* GeNiSc [Pnma], after r2SCAN structural relaxation, unit cell with b < a < c: PBEsol + Boltzmann transport with a constant mean free path (remark: the same calculation in r2SCAN missed its lab check; so anisotropic that a polycrystal's value can lie far from the mean) initial slope dρ_H/dB of the ordinary Hall resistivity for B ∥ a at 295 K (negative if electron-like) 3.59 ×10⁻¹⁰ m³/C, low-field ordinary Hall constant at 295 K for a field applied along the b direction (positive if hole-like) 2.43 ×10⁻¹⁰ m³/C, R$_{H}$ (ordinary, B → 0, B ∥ c, T = 295 K, negative if electron-like) 2.25 ×10⁻¹⁰ m³/C, directional mean of the ordinary Hall coefficient for ω$_{cτ}$ ≪ 1 at 295 K (R$_{H}$ < 0 for electrons) 2.76 ×10⁻¹⁰ m³/C
* CsCl-type RhY, DFT-r2SCAN optimised crystal structure: HSE06 + Boltzmann transport with a constant mean free path (remark: the same calculation in r2SCAN missed its lab check; the mean Hall coefficient's sign depends on the scattering that is assumed) ordinary low-field Hall coefficient R$_{H}$ at 295 K (negative for electrons) 0.098 ×10⁻¹⁰ m³/C
* Ga$_{4}$Nb$_{5}$ [P6$_{3}$/mcm], DFT-r2SCAN optimised crystal structure: r2SCAN + Boltzmann transport with a constant mean free path (remark: this method missed its lab check; the mean Hall coefficient's sign depends on the scattering that is assumed; the bands' parts of the mean Hall coefficient nearly cancel, so unequal scattering could change even its sign) initial slope dρ_H/dB of the ordinary Hall resistivity for B ∥ a at 295 K (negative if electron-like) 5.32 ×10⁻¹⁰ m³/C, R$_{H}$ (ordinary, B → 0, B ∥ c, T = 295 K, negative if electron-like) -7.89 ×10⁻¹⁰ m³/C, directional mean of the ordinary Hall coefficient for ω$_{cτ}$ ≪ 1 at 295 K (R$_{H}$ < 0 for electrons) 0.916 ×10⁻¹⁰ m³/C
* trigonal BaSi$_{2}$, DFT-r2SCAN optimised crystal structure: r2SCAN + Boltzmann transport with a constant mean free path (remark: this method missed its lab check; the bands' parts of the mean Hall coefficient nearly cancel, so unequal scattering could change even its sign) initial slope dρ_H/dB of the ordinary Hall resistivity for B ∥ a at 295 K (negative if electron-like) -0.153 ×10⁻¹⁰ m³/C, R$_{H}$ (ordinary, B → 0, B ∥ c, T = 295 K, negative if electron-like) -3.25 ×10⁻¹⁰ m³/C, directional mean of the ordinary Hall coefficient for ω$_{cτ}$ ≪ 1 at 295 K (R$_{H}$ < 0 for electrons) -1.19 ×10⁻¹⁰ m³/C
* CaPtSi [P2$_{1}$/c], after r2SCAN structural relaxation, unit cell with b < a < c: PBEsol + Boltzmann transport with a constant mean free path (remark: the same calculation in r2SCAN missed its lab check; a component's sign depends on the scattering that is assumed) directional mean of the ordinary Hall coefficient for ω$_{cτ}$ ≪ 1 at 295 K (R$_{H}$ < 0 for electrons) 2.31 ×10⁻¹⁰ m³/C
* full-Heusler PbPd$_{2}$Y, DFT-r2SCAN optimised crystal structure: PBEsol + Boltzmann transport with a constant relaxation time (remark: the same calculation in r2SCAN missed its lab check on Hall coefficients for a constant mean free path; the lattice has imaginary phonons at 295 K in one or more functionals) ordinary low-field Hall coefficient R$_{H}$ at 295 K (negative for electrons) 3.11 ×10⁻¹⁰ m³/C
* Al$_{3}$Zr$_{4}$ [P6/mmm], DFT-r2SCAN optimised crystal structure: r2SCAN + Boltzmann transport with a constant mean free path (remark: this method missed its lab check; may not be converged) initial slope dρ_H/dB of the ordinary Hall resistivity for B ∥ a at 295 K (negative if electron-like) 1.22 ×10⁻¹⁰ m³/C, R$_{H}$ (ordinary, B → 0, B ∥ c, T = 295 K, negative if electron-like) 6.59 ×10⁻¹⁰ m³/C, directional mean of the ordinary Hall coefficient for ω$_{cτ}$ ≪ 1 at 295 K (R$_{H}$ < 0 for electrons) 3.01 ×10⁻¹⁰ m³/C
* Sc4Ir7Ge6 [Im-3m], r2SCAN structure: r2SCAN+SOC + Boltzmann transport with a constant relaxation time (remark: the same calculation in r2SCAN missed its lab check on Hall coefficients for a constant mean free path) ordinary low-field Hall coefficient R$_{H}$ at 295 K (negative for electrons) -2.22 ×10⁻¹⁰ m³/C
* Heusler Cu$_{2}$InSc [Fm$\bar{3}$m]: PBEsol + Boltzmann transport with electron-phonon scattering (remark: the same calculation in r2SCAN missed its lab check on Hall coefficients for a constant mean free path; may not be converged) ordinary low-field Hall coefficient R$_{H}$ at 295 K (negative for electrons) 0.416 ×10⁻¹⁰ m³/C, 295 K carrier Hall mobility (phonon scattering only) 3.0 cm²/Vs
* CaNi$_{2}$Zn$_{3}$ [P6/mmm], DFT-r2SCAN optimised crystal structure: HSE06 + Boltzmann transport with a constant relaxation time (remark: the same calculation in r2SCAN missed its lab check on Hall coefficients for a constant mean free path; may not be converged; so anisotropic that a polycrystal's value can lie far from the mean) initial slope dρ_H/dB of the ordinary Hall resistivity for B ∥ a at 295 K (negative if electron-like) 0.871 ×10⁻¹⁰ m³/C, R$_{H}$ (ordinary, B → 0, B ∥ c, T = 295 K, negative if electron-like) 2.75 ×10⁻¹⁰ m³/C, directional mean of the ordinary Hall coefficient for ω$_{cτ}$ ≪ 1 at 295 K (R$_{H}$ < 0 for electrons) 1.50 ×10⁻¹⁰ m³/C
* CuScSi [P$\bar{6}$2m], DFT-r2SCAN optimised crystal structure: PBEsol + Boltzmann transport with a constant mean free path (remark: the same calculation in r2SCAN missed its lab check; so anisotropic that a polycrystal's value can lie far from the mean) initial slope dρ_H/dB of the ordinary Hall resistivity for B ∥ a at 295 K (negative if electron-like) -8.83 ×10⁻¹⁰ m³/C, R$_{H}$ (ordinary, B → 0, B ∥ c, T = 295 K, negative if electron-like) 19.9 ×10⁻¹⁰ m³/C, directional mean of the ordinary Hall coefficient for ω$_{cτ}$ ≪ 1 at 295 K (R$_{H}$ < 0 for electrons) 0.740 ×10⁻¹⁰ m³/C
* HgPPt$_{5}$ [P4/mmm], DFT-r2SCAN optimised crystal structure: PBEsol + Boltzmann transport with a constant mean free path (remark: the same calculation in r2SCAN missed its lab check; a component's sign depends on the scattering that is assumed) initial slope dρ_H/dB of the ordinary Hall resistivity for B ∥ a at 295 K (negative if electron-like) 5.04 ×10⁻¹⁰ m³/C, R$_{H}$ (ordinary, B → 0, B ∥ c, T = 295 K, negative if electron-like) 1.98 ×10⁻¹⁰ m³/C, directional mean of the ordinary Hall coefficient for ω$_{cτ}$ ≪ 1 at 295 K (R$_{H}$ < 0 for electrons) 4.02 ×10⁻¹⁰ m³/C